DFT results

## BiSbSeTe2 (space group Imm2)
GGA-PBE results
longest Sb bond length in the first coordination shell: 3.341 Å

## InNi2Sb (space group Pmn21), -3% uniaxial strain along [001]
GGA-PBEsol results
longest Sb bond length in the first coordination shell: 2.658 Å
mean lateral strain ε_lat: 1.106 %

## CdSb (space group Pbca), -2% biaxial strain in the (010) plane
GGA-PBE results
longest Sb bond length in the first coordination shell: 3.132 Å
(010) out-of-plane strain: 1.943 %

## In3SbBi2 (space group Pmm2), -2% biaxial strain in the (001) plane
GGA-PBEsol results
longest Sb bond length in the first coordination shell: 3.023 Å

## Al4PAs2Sb (space group Pmm2), +1.6% uniaxial strain along [100]
GGA-PBEsol results
longest Sb bond length in the first coordination shell: 2.644 Å
mean lateral strain ε_lat: -0.423 %

## In2Sb2PAs3 (space group Pmm2)
GGA-PBEsol results
longest Sb bond length in the first coordination shell: 3.054 Å

## InAlAsSb (space group Pmm2), -0.75% biaxial strain in the (100) plane
GGA-PBE results
longest Sb bond length in the first coordination shell: 2.808 Å
(100) out-of-plane strain: 0.474 %

## Sb4S3Se3, 2D sheet
GGA-PBE results
remark: doubtful
longest Sb bond length in the first coordination shell: 3.225 Å

## Ga5As3Sb2 (space group Cm), -3.6% biaxial strain in the (001) plane
GGA-PBEsol results
longest Sb bond length in the first coordination shell: 2.620 Å
(001) out-of-plane strain: 2.769 %

## Al3InSb4 (space group Amm2), +1% uniaxial strain along [001]
GGA-PBE results
longest Sb bond length in the first coordination shell: 2.833 Å
mean lateral strain ε_lat: -0.316 %

## Pb2SbNbO6 (space group Amm2), +1.6% biaxial strain in the (001) plane
GGA-PBEsol results
longest Sb bond length in the first coordination shell: 2.127 Å
(001) out-of-plane strain: -0.670 %

## AlInB2Sb4 (space group Cm), -1% biaxial strain in the (001) plane
GGA-PBEsol results
longest Sb bond length in the first coordination shell: 2.692 Å
(001) out-of-plane strain: 0.895 %